* pristine MgO(100), one impact of a neutral 25 eV Ar atom, incident along the normal, on a line that passes 0.62 Å from O at the top and 1.48 Å from Mg at the top, slab at 0 K, depths below the host's highest atom, negative above it: r2SCAN molecular dynamics (remark: the total energy wasn't well conserved; one trajectory, not a mean) kinetic energy of the projectile (at 1.2 fs) 25.04 eV, kinetic energy of the projectile (at 7.1 fs) 25.02 eV, kinetic energy of the projectile (at 13 fs) 24.62 eV, kinetic energy of the projectile (at 19.1 fs) 21.69 eV, kinetic energy of the projectile (at 26.1 fs) 11.48 eV, kinetic energy of the projectile (at 42.1 fs) 1.03 eV
* silanol-bearing (4.9 single SiOH per nm²) α-cristobalite SiO2(101) given 2.5 HF per nm², one impact of a neutral 50 eV Ar atom, incident along the normal, aimed at a point 0.1 Å from the highest Si atom, on a line that passes 0.65 Å from F 0.4 Å above the top and 0.10 Å from Si 1.1 Å below the top, slab at 0 K, depths below the host's highest atom, negative above it: r2SCAN molecular dynamics (remark: the total energy wasn't well conserved; one trajectory, not a mean) kinetic energy of the projectile (at 26.1 fs) 13.98 eV, kinetic energy of the projectile (at 35.7 fs) 4.87 eV, kinetic energy of the projectile (at 63.4 fs) 4.89 eV, kinetic energy of the projectile (at 105.4 fs) 3.77 eV, kinetic energy of the projectile (at 153.4 fs) 2.97 eV, kinetic energy of the projectile (at 186.4 fs) 3.02 eV
* MoS2 in the monolayer limit, one impact of a neutral 5 eV O atom, incident along the normal, aimed at a point 0.1 Å from the highest Mo atom, on a line that passes 1.77 Å from S at the top and 1.80 Å from S at the top, slab at 0 K, at the moment of the greatest force on the projectile: r2SCAN molecular dynamics (remark: the total energy wasn't well conserved; one trajectory, not a mean) kinetic energy of the projectile 0.26 eV
* adsorbate-free Cu(111), one impact of a neutral 25 eV Xe atom, incident along the normal, on a line that passes 0.71 Å from Cu at the top and 1.90 Å from Cu at the top, slab at 0 K, depths below the host's highest atom, negative above it: r2SCAN molecular dynamics (remark: one trajectory, not a mean) kinetic energy of the projectile (at 1.3 fs) 25.05 eV, kinetic energy of the projectile (at 11.6 fs) 25.04 eV, kinetic energy of the projectile (at 22.3 fs) 24.95 eV, kinetic energy of the projectile (at 33 fs) 24.33 eV, kinetic energy of the projectile (at 44.2 fs) 20.04 eV, kinetic energy of the projectile (at 51.9 fs) 11.72 eV
* reconstructed a-Al2O3 surface with F, one impact of a neutral 25 eV Ar atom, incident along the normal, aimed at a point 0.1 Å from the middle of the widest gap between the top atoms, on a line that passes 0.39 Å from Al 1.4 Å below the top and 1.55 Å from O 0.9 Å below the top, slab at 0 K, depths below the host's highest atom, negative above it: r2SCAN molecular dynamics (remark: one trajectory, not a mean; a learned potential made the glass) kinetic energy of the projectile (at 1.2 fs) 25.03 eV, kinetic energy of the projectile (at 7.1 fs) 25.02 eV, kinetic energy of the projectile (at 13 fs) 24.57 eV, kinetic energy of the projectile (at 19 fs) 21.53 eV, kinetic energy of the projectile (at 25.2 fs) 7.91 eV, kinetic energy of the projectile (at 28.2 fs) 2.45 eV
* WSe2 in the monolayer limit, one impact of a neutral 15 eV Ar atom, incident along the normal, aimed at a point 0.1 Å from the highest W atom, on a line that passes 1.84 Å from Se at the top and 1.87 Å from Se at the top, slab at 0 K, depths below the host's highest atom, negative above it: r2SCAN molecular dynamics (remark: one trajectory, not a mean) kinetic energy of the projectile (at 1.3 fs) 15.02 eV, kinetic energy of the projectile (at 8.9 fs) 14.91 eV, kinetic energy of the projectile (at 16.7 fs) 14.07 eV, kinetic energy of the projectile (at 24.9 fs) 10.55 eV, kinetic energy of the projectile (at 35.9 fs) 2.51 eV, kinetic energy of the projectile (at 38.7 fs) 1.20 eV
* free sheet of graphene, one impact of a neutral 50 eV Ar atom, incident at 55° from the normal, on a line that passes 1.92 Å from C at the top and 1.27 Å from C at the top, slab at 0 K, depths below the host's highest atom, negative above it: r2SCAN molecular dynamics (remark: one trajectory, not a mean) kinetic energy of the projectile (at 0.8 fs) 50.03 eV, kinetic energy of the projectile (at 5 fs) 49.98 eV, kinetic energy of the projectile (at 9.2 fs) 49.74 eV, kinetic energy of the projectile (at 13.4 fs) 48.86 eV, kinetic energy of the projectile (at 17.6 fs) 46.29 eV, kinetic energy of the projectile (at 21.9 fs) 41.70 eV
* GaN(0001), with three Cl for every four top Ga atoms, one impact of a neutral 15 eV Ar atom, incident along the normal, aimed at a point 0.1 Å from the middle of the widest gap between the top atoms, on a line that passes 0.89 Å from Ga 0.1 Å below the top and 0.96 Å from N 0.7 Å below the top, slab at 0 K, depths below the host's highest atom, negative above it: r2SCAN molecular dynamics (remark: one trajectory, not a mean) kinetic energy of the projectile (at 53.5 fs) 2.87 eV, kinetic energy of the projectile (at 59.1 fs) 1.88 eV, kinetic energy of the projectile (at 101.2 fs) 1.86 eV, kinetic energy of the projectile (at 143.3 fs) 2.21 eV, kinetic energy of the projectile (at 162.9 fs) 2.36 eV, kinetic energy of the projectile (at 202.2 fs) 2.48 eV
* bare TiN(100), one impact of a neutral 5 eV F atom, incident along the normal, on a line that passes 1.08 Å from N at the top and 1.12 Å from Ti 0.2 Å below the top, slab at 0 K, at the moment of the greatest force on the projectile: r2SCAN molecular dynamics (remark: the total energy wasn't well conserved; one trajectory, not a mean) kinetic energy of the projectile 1.02 eV
* Si(100)-(2×1) with H-saturated dimers (1 H on each dimer Si), one impact of a neutral 50 eV Ar atom, incident at 75° from the normal, on a line that passes 1.61 Å from H 1.4 Å above the top and 0.75 Å from H 1.4 Å above the top, slab at 0 K, depths below the host's highest atom, negative above it: r2SCAN molecular dynamics (remark: one trajectory, not a mean) kinetic energy of the projectile (at 175.3 fs) 35.86 eV